Computed values

Q: What does HSE06 at r2SCAN's lattice give for the C-F pair (C(Si)–F(i)) in c-Si (charge state +1, C1 symmetry, close to Cs)?
A: The mean F–Si distance over 2 neighbors of the defect F atom in a 64-site cell with one k-point is 1.760 angstrom and the mean C–Si distance over 2 neighbors of the defect C atom in a 64-site cell with one k-point is 1.967 angstrom.